Calculated properties

Crystal & Space group & Case & Theory & Remark & Result \\
\hline
amorphous InGaZnO_x (In/Ga/Zn molar ratio 2/2/1) & - & O atom (bonded to 3 Zn at 1.82 to 1.92 Å), pristine structure from quench run 8 & r2SCAN & such values missed their lab check; a learned potential made the glass & ¹⁷O C_Q 5.10 MHz; electric field gradient asymmetry parameter 0.16 \\
amorphous InGaZnO4 with a low mass density of 4.75 g cm⁻³ & - & O atom (neighbours Zn at 1.85 Å (which has 3 O), Zn at 1.91 Å (4 O), In at 2.08 Å (6 O)), melt-quench model no. 2, without defects, 1 eV smearing, energy calibration from the experimental ZnO peak position & LAK with a full core hole on r2SCAN geometries & such values missed their lab check; a learned potential made the glass & O K-edge absorption onset at a cross section of 0.25 Mb 531.15 eV; center of gravity of the O K-edge absorption from 528 to 548 eV 538.33 eV; position of the 1st of 2 absorption peaks at the O K edge 533.9 eV; hν at the 2nd of 2 O K-edge absorption maxima 540.1 eV \\
a bilayer of MoSSe (S-Mo-Se from the bottom) on MoSSe (Se-Mo-S from the bottom) in AbA BcB stacking & - & sites lettered from the bottom, anions in capitals, doped by two symmetric gates, carriers at 300 K, atoms held fixed, steps are vacuum above minus below, each extrapolated to the plane midway between the outermost atoms & r2SCAN+rVV10 & this method missed its lab check & Δφ (3×10¹³ electrons/cm²) -17.7 mV \\
the reaction CH3C(O)2CC(CH)O* → CH3C(O)O* + CHC(C)O* on Ru(10-15) & - & - & rev-vdW-DF2 & this method missed its lab check & activation energy from the adsorbed reactant 0.73 eV \\
HfO2 in the monoclinic P21/c phase with cation-site fractions of 6.25% Al and 6.25% Sc and a compensating O-site vacancy fraction of 3.12% & - & stress-free, Hf28Al2Sc2O62 SQS supercell, one configuration & HSE06 & - & mean static relative permittivity at constant strain 17.6; smallest principal component of the clamped static dielectric tensor 15.1; intermediate principal value of the clamped static dielectric tensor 17.8; largest principal static relative permittivity ε^S 19.8 \\
methylated a-SiO2 representing SiOCH, with surface densities of 2.8 nm⁻² for Si-CH3 and 1.4 nm⁻² for OH & - & reaction C-H* + RuO4 → C-(RuO4·H)* at a full inhibitor layer of butanoic acid (bound by nPrCOOH + OH* → C4H7O2* + H2O; 0.7 per nm²), supercell area 1.45 nm², p_gas = 10 Pa & transition-state theory on optB88-vdW//r2SCAN+rVV10 & not checked against measurements; one patch of a glass that a learned potential made; the slab may have a lower form; with estimated vibrations & log10(r_net / s⁻¹) per site at 150 °C, competing reactions neglected -8.4; log10(r_net / s⁻¹) per site at 250 °C, competing reactions neglected -7.0; log10(r_net / s⁻¹) per site at 350 °C, competing reactions neglected -7.7 \\
hydroxylated monoclinic ZrO2 (-111) surface with a bridging OH density of 4.5 nm⁻² & - & reaction [C4H8O]H* + Hf(NMe2)4 → [C4H8O]Hf(NMe2)3* + HNMe2 (Hf(NMe2)4 = tetrakis(dimethylamido)hafnium) at a full inhibitor layer of butanal (bound by butanal + H* → C4H9O*; 3.0 per nm²), less one molecule per cell,, 1.33 nm² periodic slab model & rev-vdW-DF2//r2SCAN+rVV10 & not checked against measurements & reaction energy from the separated reactants to the adsorbed products -1.24 eV \\
t-phase HfO2 (space group P42/nmc) with 12.5 cation% Sn & - & stress-free, Hf28Sn4O64 SQS supercell, one configuration & r2SCAN+rVV10 & this method missed its lab check; the tetragonal cell is distorted, and is tetragonal only on average & energy difference from the polar Pca2_1 phase, E − E(Pca2_1) 62.6 meV per formula unit \\
hexagonal ZnO (P63mc) with Mo substituting for 2.78% of the Zn atoms (1.2×10²¹ cm⁻³) & - & periodic doping, neutral charge state, lattice vectors held at pristine r2SCAN values, 3m symmetry at the dopant, SOC off & r2SCAN & the same calculation in HSE06 missed its lab check & Drude effective mass in the c direction of the dopant-free host with the same number of electrons in rigid bands 0.551 mₑ; m*_opt ⊥ c (undoped host, rigid bands, same n) 0.573 mₑ \\
Si3N4/Si(001) stack & - & interstitial H (charge +1; 1.5 Å into the amorphous Si3N4 from the interface; nearest its centre are H at 0.0 Å, N at 1.0 Å and Si at 2.3 Å) in a stack & PBEsol on HSE06 geometries & atoms' shifts narrowly missed their lab check; one small model of the interface & initial-state contribution to the defect-induced N 1s binding-energy shift ΔEB of an individual atom 2.8 Å from the defect center (algebraically higher of 2 distinct shifts at that distance) 0.51 eV; defect-induced chemical shift of the nitrogen 1s binding energy (initial state, one atom, lower-valued of 2 environments at 2.9 Å from the defect centre) 0.50 eV; initial-state contribution to the defect-induced N 1s binding-energy shift ΔEB of an individual atom 2.9 Å from the defect center (algebraically higher of 2 distinct shifts at that distance) 0.77 eV; initial-state N 1s XPS shift produced by the defect at a single atomic site 3.1 Å from its center 0.36 eV; initial-state Si 2p XPS shift produced by the defect at a single atomic site 3.1 Å from its center 0.35 eV; defect-induced Si 2p BE shift without final-state effects (mean of 2 atoms 3.3 Å from the defect center) 0.41 eV \\
free-standing (110)-cut membrane of rutile-structured TiO2 (P42/mnm) comprising 3 cationic layers & - & adsorbate-free & r2SCAN+rVV10 & not checked against measurements & vertical distance from cation layer 1 to cation layer 2, counted from the surface and averaged over the upper and lower faces 3.244 Å \\
β-Ga2O3 (C2/m) with Sn on 2.5% of the Ga sites (9.5×10²⁰ cm⁻³) & - & periodic array of neutral dopants, site beside 6 O, at the undoped r2SCAN lattice, no spin-orbit coupling & TASK on r2SCAN geometries & not checked against measurements & doped-to-undoped band velocity ratio at the Fermi surface, corrected for supercell band folding 0.99; spectral weight retained by the unfolded band at EF 94 %; projection of the band onto Sn atoms at the Fermi surface 5.8 %; wavefunction weight of the undoped band on the replaced atom at kF 1.3 % \\
bare β-Si3N4(0001) & - & Ga atom (bonded to 3 N of the surface) of reacted GaMe3 (split into Ga (on N) and 3 × CH3 (on Si)), coverage 0.67 per nm² & r2SCAN ΔSCF on r2SCAN+rVV10 geometries & its lab check passed, but had no case like this; the surface is metastable, as it has a lower form; its calibration, in a metal, may not carry over; other products may be lower & Ga 2p3/2 binding energy (referenced to the vacuum level of the adsorbate-free surface, calibrated to one measured line) 1123.94 eV \\
organosilicate glass (SiCOH) with CH3/Si = 1 (Si22C22O33H66 model) & - & reaction Si-CH3 + HCl → Si-Cl + CH4 of one molecule with one Si-CH3 bond, single site chosen for a low-energy product: bond length 1.85 Å, Si under attack with 2 O and 2 C neighbors, departing C with 3 H and 1 Si neighbors and angles to the bond of 110°, 111° and 112° & r2SCAN+rVV10 & barely checked against measurements; the glass is a bond-switching model; probably about 0.2 eV too low, to judge by coupled cluster on molecules & TS energy (relative to the isolated molecule and bare glass) 1.39 eV; Ea (from the molecule's lowest state next to the bond) 1.38 eV \\
Mg/O co-substituted B1-Al0.75Sc0.25N (Mg on 2.08% of cation sites, O on 2.08% of anion sites) & - & stress-free, Al35Sc12MgN47O SQS supercell, one configuration & r2SCAN+rVV10 & the same calculation in HSE06 missed its lab check & calculated electronic band gap (counting any defect levels) 2.23 eV \\
C2H3O2⁻ binding to [Ce(H2O)8]³⁺ in water (giving [Ce(C2H3O2)(H2O)7]²⁺ + H2O) & - & ligand, in any protonation state: acetate & r2SCAN-D4/SMD//B3LYP-D4 with 12 explicit outer waters & the same calculation in ωB97M-V/SMD missed its lab check; the method's mean absolute error on like measurements is 1.9 log units; Ce's f orbital was held fixed, which can move it by several kJ/mol & log10 of the association constant at 25 °C 3.0 \\
HCl adsorbed on bare diamond(100), with symmetric dimers (2×1) & - & coverage 0.99 per nm², intact & HSE06-D3//r2SCAN+rVV10 & the same calculation in r2SCAN+rVV10 missed its lab check; at best metastable, as a reacted form is lower in r2SCAN+rVV10 & binding energy to the surface (negative if bound) -0.22 eV \\
non-crystalline Si2N2O & - & reaction Si-N + NH3 → Si-NH2 + H-N of one molecule with one Si-N bond, one site chosen for a low-lying product: 1.87 Å bond, attacked Si with 1 O and 3 N neighbors, leaving N with 3 Si neighbors, angles to the bond 89° and 153° & r2SCAN on r2SCAN+rVV10 geometries & the same calculation in r2SCAN+rVV10 missed its lab check on reaction energies; a learned potential made the glass & ΔE_rxn (vs. free molecule + empty glass, negative = favourable) -0.86 eV \\
InF3 (01-12) & - & reaction In* + F* + SiBr4(g) → InBr* + SiFBr3(g) at a top In atom (originally bonded to 6 F), in-plane supercell area: 1.17 nm2 & HSE06-D3(BJ)//r2SCAN+rVV10 & not checked against measurements & reaction energy of the ligand uptake step -1.07 eV \\
loss of the CH3C(O)CC(CH3)O ligand from adsorbed Ir(CH3C(O)CC(CH3)O)(CO)2, giving Ir(CO)2* + CH3C(O)CC(CH3)O*, on Ir(111) & - & - & optB88-vdW//rev-vdW-DF2 & this method puts whole depositions too far uphill & reaction energy for separately adsorbed reactants and products 0.09 eV \\
RhAl & Pm-3m & free-standing [110] NW (diameter 0.98 nm), modeled as a periodic Al12Rh12 cell of 24 atoms & RPBE on rescaled r2SCAN geometries & not checked against measurements & energy per atom relative to the bulk crystal at 0 K 0.711 eV per atom; excess energy per unit nominal surface area at 0 K 2.05 J/m² \\
the aqueous equilibrium [Ir(OH)5(H2O)]⁻ ⇌ [Ir(OH)6]²⁻ + H⁺ & - & - & r2SCAN-D4/SMD//B3LYP-D4 with 12 explicit outer waters & the same calculation in ωB97M-V/SMD missed its lab check; the method's mean absolute error on like measurements is 2.6 log units & pKa value at 25 °C 6.6 \\
Si & - & Zn at an interstitial site (Zn_i), M_tot = 0 μ_B at q = +2, M_tot = 1 μ_B at q = +1 & HISS & such values missed their lab check & vertical emission energy for radiative electron capture at charge state +2 0.88 eV; E_abs for electron photoemission to the conduction band from q = +1 (vertical) 0.90 eV; vertical emission energy for radiative capture of a hole by the defect in charge state +1 0.51 eV; vertical excitation energy from the VBM to the defect level, initial charge state +2 0.54 eV \\
PH3⁺ + Mo(CO)5 + 2e⁻ fragmentation channel of gas-phase Mo(CO)5(PH3) under electron impact & - & - & PBE0-D3(BJ)//ωB97X-D3(BJ) & not checked against measurements & Eth (thermochemical, 0 K) 11.20 eV \\